{"formula": "Sc6AuAl3", "sg": "P2_1/m, monoclinic", "xc": "DFT-r2SCAN", "states at the Fermi level per eV per atom of its element (Sc 3d)": 0.83, "states at the Fermi level per eV per atom of its element (Au 5d)": 0.080, "states at the Fermi level per eV per atom of its element (Al 3p)": 0.24}
{"formula": "LaVN2", "sg": "C2, monoclinic", "xc": "DFT-r2SCAN", "states at the Fermi level per eV per atom of its element (La 5d)": 0.23, "states at the Fermi level per eV per atom of its element (La 4f)": 0.063, "states at the Fermi level per eV per atom of its element (V 3d)": 0.46, "states at the Fermi level per eV per atom of its element (N 2p)": 0.054}
{"formula": "Sr3Ca4Au4", "sg": "Immm", "xc": "DFT-r2SCAN", "daylight through a 10 nm film [%]": 47, "width of hyperbolic range [eV]": 0.00, "mean interband ε2 from 800 to 2500 nm": 29}
{"formula": "UGeO4", "sg": "I41/amd", "xc": "DFT-HSE06", "calculated least direct gap [eV]": 3.07}